Computed values

wurtzite GaN with Be on 16.7% of the cation sites and Sn on 16.7% of the cation sites, stress-free, one quasi-random Ga32Be8Sn8N48 cell, uniform polarization reversal through the layered hexagonal structure by r²SCAN (remark: the same calculation in r2SCAN+rVV10 missed its lab check; real films switch at far lower fields) → Ec,int from the path's maximum slope, forward direction 33.2 MV/cm, backward intrinsic coercive field (maximum-slope estimate from the switching path) 32.7 MV/cm
amorphous Ta2O5 with 4.7 OH per 100 Å² of surface, reaction Hf(OiPr)4 → Hf(OiPr)3* + OiPr* (Hf(OiPr)4 = tetraisopropoxohafnium), supercell area of 1.27 nm² by rev-vdW-DF2//r2SCAN+rVV10 (remark: r2SCAN+rVV10 missed its lab check on barriers; crowded by its periodic images; one patch of a glass that a learned potential made; the adsorbed molecule has a nearly broken bond; the saddle may be that of another motion; the slab has a lower form) → energy barrier with respect to the adsorbed state 0.81 eV
aqueous half-reaction [CrO3F2]²⁻ + H2O + 3 H⁺ + 3 e⁻ ⇌ [CrF2(OH)3(H2O)]²⁻ by r2SCAN-D4/SMD//B3LYP-D4 with 12 explicit outer waters (remark: the method's mean absolute error on like measurements is 0.30 V) → standard half-cell reduction potential versus SHE 1.00 V
intermediate complex in the ligand exchange TiI4 + AlH3 → TiHI3 + AlH2I in the gas phase, on the singlet surface, new bonds made with the old ones still present by ωB97M-V//ωB97X-D3(BJ) (remark: not checked against measurements) → H(298 K) − ΣH(free reactants, 298 K) -97.7 kJ mol⁻¹
amorphous In-Ga-Zn-O (In:Ga:Zn = 4:2:3), Zn atom (bonded to 4 O; 3.59 Å from the defect) at interstitial H (charge -1; as a hydroxyl; nearest metals In at 2.3 Å, Zn at 2.5 Å, In at 2.6 Å, Zn at 2.8 Å and In at 2.9 Å) by r²SCAN (remark: such values missed their lab check; a learned potential made the glass; metals trap two of the electrons, and in HSE06 such forms are almost never as stable as charge +1; includes a lasting rearrangement of the glass) → ⁶⁷Zn quadrupole coupling constant (C_Q) 17.5 MHz, electric-field-gradient (EFG) asymmetry η 0.34
amorphous In-Ga-Zn-O (In:Ga:Zn = 4:1:1), O atom (bonded to 2 In and 1 Ga; 3.09 Å from the defect) at an O vacancy holding one H (charge -1; as H on metal; the missing O was bonded to 1 In and 2 Ga; nearest metals Zn at 1.7 Å, In at 1.8 Å, In at 2.3 Å, In at 2.4 Å and Ga at 3.5 Å) by r²SCAN (remark: not checked against measurements; a learned potential made the glass; metals trap two of the electrons, and in HSE06 such forms are almost never as stable as charge +1; without the cell's charged background, about 0.2 eV higher per unit of positive charge; with the core hole its sign may differ) → ΔEB(O 1s, initial state) with respect to the pristine-film O average -0.10 eV, change in the atom's initial-state O 1s binding energy on introducing the defect 0.34 eV
zircon-type HfSiO4, interstitial Cl atom (Cl_i) by G₀W₀@r2SCAN + r2SCAN relaxation energies (remark: a lower state may be missing; a charge may not be stable; the host's gap may be too narrow; the carriers probably lie mostly on the host's atoms; not converged with the cell's size; not checked against measurements) → (0/−) CTL above the VBM 2.87 eV
the reaction Ir(Me-amd)(CO)2* + O* → Ir(CH3NC(CH3)NCH2)(CO)2* + OH* on Ir(111), Me-amd: N,N'-dimethylacetamidinate by harmonic transition-state theory on r2SCAN+rVV10//rev-vdW-DF2 (remark: the same calculation in rev-vdW-DF2 missed its lab check on barriers) → log10 k_fwd (s⁻¹ per site, unit coverages) at 200 °C -0.9, log10 k_fwd (s⁻¹ per site, unit coverages) at 300 °C 1.3, log10 k_fwd (s⁻¹ per site, unit coverages) at 400 °C 2.9, 300 °C reverse rate constant per site at unit coverages, log10(k/s⁻¹) 1.7
isolated Ta atom on free-standing monolayer 1H-MoS2 with one Nb-for-Mo substitution by rev-vdW-DF2 on r2SCAN+rVV10 geometries (remark: not checked against measurements; assumes that the spin changes freely; a lower state that displaces an atom of the sheet isn't counted) → through-sheet diffusion barrier from the deepest site 2.26 eV
the reaction RhCl(PF3)2* → Rh(PF3)2* + Cl* on Rh(111) precovered with 2.5 Cl per nm², 1.57 nm² cell by harmonic transition-state theory on optB88-vdW//rev-vdW-DF2 (remark: the same calculation in rev-vdW-DF2 missed its lab check on clean surfaces' barriers; it may split as it lands; may be too fast, as any rise to the separated fragments isn't counted) → log₁₀ of the forward rate constant kf (s⁻¹) at 200 °C 11.6, log₁₀ of the forward rate constant kf (s⁻¹) at 300 °C 11.8, log₁₀ of the forward rate constant kf (s⁻¹) at 400 °C 12.0
amorphous Al2O3 with 7.2 OH per 100 Å² of surface, MoO2Br2 adsorbed on a full inhibitor layer of bis(dimethylamino)dimethylsilane (bound by SiMe2(NMe2)2 + H* → SiC4H12N* + C2H7N; 1.8 per nm²), supercell area of 1.11 nm² by transition-state theory on rev-vdW-DF2//r2SCAN+rVV10 (remark: not checked against measurements; one patch of a glass that a learned potential made; the slab has a lower form; with estimated vibrations) → activation energy for molecular desorption from the Arrhenius equation at 400 °C 0.96 eV, common logarithm of k_des in s⁻¹ for the molecularly adsorbed species leaving intact at 250 °C 8.3, common logarithm of k_des in s⁻¹ for the molecularly adsorbed species leaving intact at 400 °C 10.4, common logarithm of k_des in s⁻¹ for the molecularly adsorbed species leaving intact at 550 °C 11.7
polar Pca2₁ Hf0.5Zr0.5O2 containing La on 6.25% of cation sites together with compensating O-site vacancies on 1.56% of O sites, film orientation (111), biaxial strain +1%, alloy model: one Hf15Zr15La2O63 SQS, domain state: single, tensor axes: 1 = long axis, 3 = P direction from the fluorite reference by DFT-LDA (remark: not checked against measurements) → piezoelectric modulus d33,f of a laterally clamped film along the surface normal -1.84 pm/V
atomic N on the stepped Mo(321) surface, 1.8 × 10¹⁴ N atoms/cm², lowest-energy position by rev-vdW-DF2 → N z-coordinate relative to the top atoms of the clean slab (positive towards vacuum) 0.02 Å, nearest-neighbor N–Mo distance 2.04 Å, QTAIM charge of N -1.24 e
Mo5Si3(110) surface (space group I4/mcm, #140), outer planes as cut: Si2/Mo2/Si/Mo2 at depths of 0.0/1.0/1.1/2.1 Å, axes: 9.7 × 9.7 × 4.9 Å by r2SCAN+rVV10//rev-vdW-DF2 (remark: not checked against measurements) → E_surf (at mid-range chemical potentials) 2.4 J/m^2
diamond-cubic Ge, interstitial Al atom (Al_i), charge state +1, free-carrier scattering neglected by PBEsol (partly with r2SCAN force constants) + T-matrix and Boltzmann transport (remark: the same calculation in r2SCAN missed its lab check on dopants that give free carriers; from a small supercell, whose images affect the defect strongly; the host's gap nearly or wholly closes in this functional) → lattice thermal conductivity at 300 K for a defect concentration of 1 × 10¹⁷ cm⁻³ 49.9 W/m·K, κ_lat(300 K) at a defect concentration of 1×10¹⁸ cm⁻³ 49.6 W/m·K, κL at 300 K with 1 × 10¹⁹ defects/cm³ 47.0 W/m·K, phononic thermal conductivity at 300 K with 1 × 10²⁰ defects per cubic centimeter 35.2 W/m·K, lattice thermal conductivity at 300 K for a defect concentration of 1 × 10²¹ cm⁻³ 17.7 W/m·K
In0.5Ga0.5P grown pseudomorphically on GaAs(001), mean line of the regular Ga atoms inside the In0.5Ga0.5P in a stack by PBEsol on HSE06 geometries (remark: one small model of the interface; the alloy is an ordered stand-in) → spread (standard deviation) of initial-state 2p core-level shifts among gallium atoms 0.01 eV
gas-phase ion-pair formation e⁻ + SiMeEt → SiEt⁺ + CH3⁻ + e⁻ by B2GP-PLYP-D3(BJ)//ωB97X-D3(BJ) (remark: not checked against measurements) → thermochemical threshold Eth(0 K) 9.89 eV
gas-phase dissociation BMe2Br → BMe2 + Br by PBE0-D3(BJ)//ωB97X-D3(BJ) (remark: not checked against measurements) → 0 K bond dissociation energy 4.51 eV
gaseous B(GeH3)Cl2, name: dichloro(germyl)borane by ωB97X-D3(BJ) → Hirshfeld charge of the boron atom 0.08 e, Hirshfeld charge on the germyl ligand 0.03 e, net charge on each Cl atom from Hirshfeld population analysis -0.05 e
reaction Ti(cyclo[CCHCHCHCHCH])* → Ti* + cyclo[CCHCHCHCHCH]* on Si-terminated C49-TiSi2(021) (axes a < c < b) by rev-vdW-DF2 → titanium-carbon distance in the activated complex (bond being broken) 2.40 Å, magnitude of the imaginary frequency at the transition state in the rigid-slab approximation 76 cm⁻¹, q_Bader(ads) at the TS 0.05 e, ΔE_ZPE‡ for the forward reaction -0.05 eV
amorphous In-Ga-Zn-O (In:Ga:Zn = 5:1:6), O atom (neighbours Ga at 1.87 Å (which has 3 O), In at 2.23 Å (5 O), In at 2.29 Å (6 O), In at 2.32 Å (6 O); 2.68 Å from the defect) at an O vacancy (charge +1; the missing O was bonded to 2 In, 1 Ga and 1 Zn; nearest metals Ga at 1.8 Å, In at 2.0 Å, Zn at 2.4 Å, In at 2.7 Å and In at 3.6 Å) by LAK on r2SCAN geometries (remark: not checked against measurements; a learned potential made the glass; this form is never the stable one in HSE06) → oxygen-17 isotropic hyperfine coupling (HFC) -48.7 MHz, principal value of A(¹⁷O) with the smallest magnitude -35.4 MHz, principal value of A(¹⁷O) with the second-largest magnitude -35.9 MHz, largest-magnitude principal value of the ¹⁷O hyperfine tensor -74.8 MHz
bare Cu(111), reaction HfI4 → HfI3* + I* at a full inhibitor layer of acetic acid (bound by AcOH → C2H3O2* + ½ H2; 6.7 per nm²), less one molecule per cell,, 1.48 nm² cell by optB88-vdW//r2SCAN+rVV10 (remark: not checked against measurements; the inhibitors move aside, over an unknown barrier) → reaction energy before product desorption, relative to the separated reactants -2.55 eV
the gas-phase reaction Mo(OEt)4 → Mo(OH)(OEt)3 + C2H4 by ωB97M-V//PBE0-D3(BJ) (remark: not checked against measurements; a ground state's spin is unsure) → 298 K reaction enthalpy 64.4 kJ mol⁻¹, G(products) − G(reactants) at 298 K and 1 bar 11 kJ mol⁻¹, G(products) − G(reactants) at 500 K and 1 bar -25 kJ mol⁻¹, G(products) − G(reactants) at 700 K and 1 bar -62 kJ mol⁻¹
Lu-doped m-ZrO2 (P21/c), 18.8 cat% Lu, with 4.69% compensating O vacancies, fully relaxed Zr26Lu6O61 supercell, one special quasi-random structure by r2SCAN+rVV10 (remark: the monoclinic phase is strongly distorted) → tr(ε^S)/3 (static, relative) 19.5, smallest principal value of εr^S (static) 17.5, intermediate principal component of the static permittivity tensor (clamped) 19.7, largest principal static relative permittivity ε^S 21.2
Si3N4 (space group P6_3/m, #176), β-Si3N4 prototype, compression ∥ [10-10], all other σij = 0 by r²SCAN → bond distance r_Si–N (bond stretched most by the load, compressive strain 0%) 1.735 Å, bond distance r_Si–N (bond stretched most by the load, compressive strain 0.8%) 1.736 Å, bond distance r_Si–N (bond stretched most by the load, compressive strain 2%) 1.736 Å, bond distance r_Si–N (bond stretched most by the load, compressive strain 4%) 1.737 Å, bond distance r_Si–N (bond stretched most by the load, compressive strain 6%) 1.740 Å, bond distance r_Si–N (bond stretched most by the load, compressive strain 8%) 1.743 Å
clean (0001) facet of Ru, reaction [C6H15O3Si]* + HfCl4 → Cl* + [C6H15O3Si]HfCl3* at a full inhibitor layer of trimethoxy(propyl)silane (bound by Si(nPr)(OMe)3 → SiC6H15O3* + ½ H2; 1.9 per nm²), supercell area of 1.57 nm² by rev-vdW-DF2//r2SCAN+rVV10 (remark: not checked against measurements; from a constrained structure, not a true saddle) → transition-state energy relative to the separated reactants -0.21 eV, energy barrier with respect to the adsorbed state 0.55 eV
elementary step CH3* + * → CH2* + H* on Mo3Si(110) with Si termination by harmonic transition-state theory on r2SCAN+rVV10//rev-vdW-DF2 (remark: the same calculation in rev-vdW-DF2 missed its lab check on barriers) → log₁₀ of the forward rate constant kf (s⁻¹) at 200 °C 3.1, log₁₀ of the forward rate constant kf (s⁻¹) at 300 °C 4.6, log₁₀ of the forward rate constant kf (s⁻¹) at 400 °C 5.7, 300 °C reverse rate constant per site at unit coverages, log10(k/s⁻¹) 10.8
Br_Nb defect 0.7 Å beneath the Si-terminated (10-12) surface of NbSi2, off-site relaxation of Br by rev-vdW-DF2 (remark: this method missed its lab check on pure metals; a host atom moved far off its site) → energy to replace one niobium atom with bromine, referred to gaseous HBr less half a molecule of H2 and to solid niobium 0.70 eV
wurtzite ZnO, Na-on-Zn substitution (Na_Zn), charge -1, atom: Zn with 4 O at 1.91 to 1.99 Å, 3.2 Å from the defect by HSE06 ΔSCF on r2SCAN geometries (remark: such values missed their lab check, which had only other elements) → ΔBE(Zn 2p) vs. defect-free bulk -0.55 eV
amorphous TiN (a-TiN), amorphized by a melt-quench cycle by GGA-PBEsol (remark: one sample is partly crystalline; a learned potential made the glass) → minimum N–N interatomic distance 2.43 Å, minimum N–Ti interatomic distance 1.83 Å, minimum Ti–Ti interatomic distance 2.56 Å
amorphous Ga-Zn oxide (Ga:Zn = 5:1), O atom (bonded to 2 Ga and 1 Zn at 1.83 to 1.96 Å), defect-free, quenched sample 1 by HSE06 on r2SCAN geometries (remark: such values missed their lab check; a learned potential made the glass) → C_Q (e²qQ/h) of ¹⁷O 4.98 MHz
polar Pca2₁ ZrO2 with cation-site fractions of 6.25% Y and 6.25% Nb, film orientation (001), biaxial strain 0%, alloy model: one Zr28Y2Nb2O64 SQS, domain state: single, tensor axes: 1 = long axis, 3 = P direction from the fluorite reference by r2SCAN+rVV10 (remark: not checked against measurements) → C44 85 GPa, C55 85 GPa, C66 121 GPa